We ran MACE-MPA-0 (machine-learned potential) on PdFeCu3Ni2 intermetallic (P1) and found that its V/N is 12 A^3/atom.

When WSi3C4 (Fmm2) is calculated with GAM (remark: doubtful: the cells may be in different spin or electronic states, so their differences needn't come from the stated change), the V/N is 11 A^3/atom.

We ran r²SCAN+D3(BJ) on Hf2ZrSSe5 (Cm) and found that its V/N is 25 A^3/atom.

We ran DFT-HSE06 on NaLiMnI3Br (P1) and found that its V/N is 40 A^3/atom.

When Ti6NbBi (Amm2) is calculated with r²SCAN+SOC, the V/N is 18 A^3/atom.

We ran BEEF-vdW on Cs2NaLiTe2 (cesium sodium lithium telluride) (P-4m2) and found that its V/N is 40 A^3/atom.

When SmOF (Pnma) is calculated with PET-OMat-S (machine-learned potential), the V/N is 14 A^3/atom.

We ran HISS on Li3Hg2In3SeS7 (P1) and found that its V/N is 24 A^3/atom.

We ran DFT-PBEsol on Be3HgZn2Te6 (beryllium mercury zinc telluride) (Cm) and found that its V/N is 26 A^3/atom.

We ran DFT-HSE06 on Fr2NbSeBr5 (I4mm) and found that its V/N is 39 A^3/atom.

When Ag3ZnIn8 intermetallic (Pm-3m) is calculated with r²SCAN+D4, the V/N is 23 A^3/atom.

When CuNi5Ag6Al4 intermetallic (Fmm2) is calculated with MACE-MPA-0 (machine-learned potential), the V/N is 14 A^3/atom.

We ran DFT-r2SCAN on TaTiSi2 (tantalum titanium silicide) (R-3m) and found that its V/N is 17 A^3/atom.

When Rb2PbSnGeSe4 (Cm) is calculated with PET-OMat-S (machine-learned potential), the V/N is 33 A^3/atom.

We ran PET-OMat-S (machine-learned potential) on FeCo4Al3 (P4/mmm) and found that its V/N is 12 A^3/atom.

When Ru2GeSi (P21) is calculated with DFT-PBEsol, the V/N is 14 A^3/atom.

We ran DFT-PBEsol on Au2AgZn intermetallic (P4/mmm) and found that its V/N is 16 A^3/atom.

When Zn2Hg2S3Se (Pm) is calculated with DFT-PBEsol, the V/N is 23 A^3/atom.

When NbCuTe2 (niobium copper telluride) (P21/m) is calculated with DFT-PBEsol, the V/N is 22 A^3/atom.

We ran DFT (LDA) on K2TaNbO6 (potassium tantalum niobium oxide) (I4mm) and found that its V/N is 12 A^3/atom.

When U3FePt2Ga3 intermetallic (P-6) is calculated with DFT (LDA), the V/N is 17 A^3/atom.

When ThPbI2Br4 (Cc) is calculated with DFT-PBEsol, the V/N is 39 A^3/atom.

We ran MACE-MPA-0 (machine-learned potential) on In2Al10P4Bi3As5 (P1) and found that its V/N is 25 A^3/atom.

When In2AlGa3Te5Se (Cm) is calculated with HSE06+D3, the V/N is 32 A^3/atom.